DFT results

Crystal; Symmetry; Method; Result
Na2CeO3; No. 15; r²SCAN; magnetization M 0.00 μB/atom
AgMg2AlS4; I-42m; r²SCAN; V/N 22.0 Å^3/atom